Calculated properties

Ca₂MgCu₃Sn₄ in C222, no. 21, Ni dopant on a Cu site (Ni_{Cu}) (8-fold site), 1 of 9 replaced | DFT-PBEsol | substitution energy: -0.02 eV
L12 AuCu₃, Al dopant on a Cu site (Al_{Cu}), 1 of 24 replaced | MS-B86bl (remark: doubtful: it includes the strain energy of another functional's geometry) | substitution energy: -0.97 eV
Ga₃Al₅P₂As₆ in R3m, no. 160, In dopant on an Al site (In_{Al}) (site 4 of 5), 1 of 15 replaced | SOGGA (remark: doubtful: it includes the strain energy of another functional's geometry) | substitution energy: 0.55 eV
ZrWO₄ in I4₁/amd, no. 141, Ta dopant on a Zr site (Ta_{Zr}), 1 of 4 replaced | GAM | substitution energy: 3.28 eV
Zr5Ga3O in P63/mcm, Sn substituting for Zr (17-fold site), 1 in 20 | SOGGA (remark: doubtful: it includes the strain energy of another functional's geometry) | substitution energy: 1.51 eV
Sc₂NbSi₂ in P4/mbm, no. 127, Hf dopant on a Nb site (Hf_{Nb}), 1 of 6 replaced | MS-B86bl (remark: doubtful: it includes the strain energy of another functional's geometry) | substitution energy: -0.14 eV
Ti5Ni4P4 in P-1, Pt substituting for Ni, 1 in 8 | DFT-HSE06 | substitution energy: 0.08 eV
Cs₃As₂Cl₉ in P-3m1, no. 164, Ba dopant on a Cs site (Ba_{Cs}) (site 2 of 2), 1 of 6 replaced | DFT (LDA) (remark: doubtful: it includes the strain energy of another functional's geometry) | substitution energy: -0.16 eV
PtS in P42/m, Mo substituting for Pt (site 3 of 3), 1 in 16 | DFT-r2SCAN | substitution energy: 1.15 eV
HfTa4VC4 in P2/m, S substituting for C (next to 2 Hf, 3 Ta and 1 V), 1 in 16 | DFT-PBEsol | substitution energy: 1.08 eV
HfTi₇C₂N₂ in Pmm2, no. 25, P dopant on a C site (P_{C}) (site 2 of 2), 1 of 8 replaced | DFT-r2SCAN | substitution energy: 0.56 eV
Sn3O4 in P21/c, Na substituting for Sn (3-fold site), 1 in 12 | DFT-HSE06 (remark: doubtful: it includes the strain energy of another functional's geometry) | substitution energy: 1.20 eV